Computed values

- monoclinic CaCr2O6 (C2/m, No. 12): r2SCAN+U m_h* (∥ b) 1.1 m0